the product complex of the gas-phase protolysis Ni(CH2CHCH2)Cp + CH3SH → Ni(CH2CHCH2)(CH3S) + CpH (singlet state) was studied in ωB97X-D3(BJ), where its entropy relative to the separated reactants at 298 K and 1 bar equals -164.0 J/(mol K) and its total Hirshfeld charge of the reactant 1 fragment equals 0.19 e.
Within DFT-HSE06, Be_{Ga}–V_{O} in beta-Ga2O3 (charge 0, spin 1/2, on the Ga site with 4 O at a mean 1.84 Å and the O site with 3 Ga at a mean 1.91 Å, about Cs symmetry, nucleus: Ga with 5 O at 1.93 to 2.07 Å, with the most spin, mean of 2 alike) (remark: this charge is never the stable one; the isotropic part lacks core polarization) is found to have a ⁶⁹Ga isotropic hyperfine coupling of 1204 MHz and a ⁶⁹Ga anisotropic hyperfine parameter b (A∥ = a + 2b) of 32.9 MHz.
W substituting for Al at the coincidence interface of Al-terminated θ-CuAl2(001) with Ti(0001) (one impurity atom per 1.08 nm², near-coincidence match of 3:15 surface cells, in-plane rotation 15°, misfit accommodated by straining the titanium 0.1% and -3.6%) was studied in DFT-r2SCAN (remark: not checked against measurements; an idealized interface, with no sites tried inside the Ti; the partner has distorted; the host has moments that may be an artifact; the interface was relaxed in a higher electronic state; the conductor would break within itself first; the fracture surfaces are metastable), where its free surface segregation energy, substitutional bulk CuAl2 reference, solute at the Ti fracture surface, negative for binding equals 1.52 eV.
Within harmonic transition-state theory on rev-vdW-DF2, the SiH3–Cl bond-breaking step SiH3Cl* → SiH3* + Cl* on Si-terminated t-WSi2(112) with 9.6 CO nm⁻² preadsorbed (A = 1.24 nm²) (remark: this method missed its lab check on clean surfaces' barriers; the surface itself rearranges; the layer rearranges into a lower form than its reference; an adsorbed state may be short-lived; the layer has a lower arrangement that the search missed; counts from the reactant's rearranged layer; the top may be too high, as its layer is in a higher form than the reactant's; the search may have missed a lower arrangement of the layer; may include a further rebuilding of the surface; the layer is metastable) is found to have a log10 of the rate constant of the forward reaction in s⁻¹ at 200 °C of -3.0, a log10 of the rate constant of the forward reaction in s⁻¹ at 300 °C of -0.5 and a log10 of the rate constant of the forward reaction in s⁻¹ at 400 °C of 1.3.
La_{Hf}–La_{Zr} in ordered Hf0.5Zr0.5O2 (space group Pc, monoclinic) (polar orthorhombic phase, Hf and Zr in alternate (001) planes, charge -1, spin 1/2, about C1 symmetry, nucleus: O with 2 Hf at 2.07 to 2.11 Å and 1 Zr at 2.16 Å, 2.68 Å from the atom with the most spin) was studied in DFT-HSE06 (remark: this charge is never the stable one; the defect's images may have set the spin's place), where its a_iso(¹⁷O) equals -6.13 MHz, its A_dip(¹⁷O) (A∥ = A_iso + 2A_dip) equals -6.24 MHz, its ¹⁷O quadrupole coupling constant equals 1.17 MHz, its ηQ equals 0.68, its Voronoi atomic spin population ρ equals 0.035 electrons and its integrated s spin density inside the atomic PAW sphere equals 0.001 electrons.
Within rev-vdW-DF2, the reaction Ru(chd)(CO)2* → Ru(chd)(CO)* + CO* on Al/Ru-terminated RuAl(110) (chd: 1,3-cyclohexadiene) (remark: this method missed its lab check; no saddle was found on the path) is found to have a maximum energy along the proposed reaction path, relative to the adsorbed reactant of 0.16 eV.
Within HSE06 on r2SCAN geometries, an O atom (bonded to 2 Ga and 2 Zn; to 1 Ga and 2 Zn without the defect; 3.82 Å from the defect) at an O vacancy (charge +2; the missing O was bonded to 1 Ga and 2 Zn; nearest metals Zn at 2.4 Å, Zn at 2.5 Å, Ga at 3.0 Å, Zn at 3.1 Å and Ga at 3.3 Å) in amorphous In-Ga-Zn oxide (In:Ga:Zn = 1:1:2) (remark: such values missed their lab check; a learned potential made the glass) is found to have a ¹⁷O C_Q of 2.21 MHz.
The etch step H(g) → H (on the site's neighbour Si), with the surface's Si-Si parted (the first reaction of H• near the Ge-Si back bond of (*Ge)(*Si)(*SiCl)GeCl) on (100)-oriented Si0.5Ge0.5 with a 2×1 surface whose dimer atoms each carry one Cl (near the site: one Si that starts bonded to Si at 2.35, Si at 2.37, Si at 2.38 and Ge at 2.41 Å, 1.22 nm² cell) was studied in r2SCAN+rVV10 (remark: one random arrangement of the alloy; the saddle may be that of another motion), where its Si-H distance at the transition state (a bond that the reaction forms) equals 4.21 Å.
a Ge_2Si≡Ge• centre near the interface of SiO2 on relaxed Si0.25Ge0.75(001) (0.5 Å into the Si0.25Ge0.75 from interface 2, total charge 0, reaction: Ge-H + H2O → Ge-OH + H2) was studied in RPBE (remark: one path at one site in one model; not checked against measurements), where its initial state (IS) energy with the noninteracting neutral passivated defect and H2O gas molecule as the reference equals 0.31 eV and its transition-state energy relative to the isolated neutral passivated site and gas-phase H2O equals 2.30 eV.
Pt_Si near the Si3N4/Si(001) interface (depth in Si = 3.9 Å, relative to interface 1) was studied in TASK (remark: one site in one model; one charge is only metastable), where its (+2/+1) charge transition level above the Si VBM equals -0.65 eV, its (+1/0) charge transition level above the Si VBM equals -0.11 eV and its (-1/-2) charge transition level above the Si VBM equals 1.26 eV.
Within DFT-HSE06, As_{Si}–Ti_{Si} in 4H-SiC (global-minimum configuration found for each charge state) (remark: the pair may not be bound; not checked against measurements) is found to have a relaxation volume (charge state +1, electron reservoir at the VBM) of 7.0 Å^3, a defect relaxation volume in charge state +1 at EF = E_CBM of 7.4 Å^3, a strain derivative of the defect formation energy, dE_f/dε, for biaxial tension in the (001) plane, q = +1, EF at the VBM of -251 meV/%, a strain derivative of the defect formation energy for uniaxial stress along [100] (tensile strain positive), charge state +1, EF at the VBM, minimum over defect orientations of -100 meV/% and a max ∂E_form/∂ε for [100] uniaxial stress, tension positive, maximum taken over orientations, charge state q = +1, εF = VBM of -99 meV/%.
Within ωB97M-V/SMD//B3LYP-D4, the first intermediate in the aqueous oxidation of the Si-Si bond of Si(OH)3-SiH2PH2 (a cluster model of phosphorus-doped silicon) by peracetic acid (3 further explicit waters, etchant at 1 mol/L, multistep oxidation; at this point: adduct) is found to have a Si–Si(leaving group) Wiberg bond index of 0.81, a partial charge on the central Si from IAO population analysis of 1.51 e and a leaving-silicon IAO charge of 0.28 e.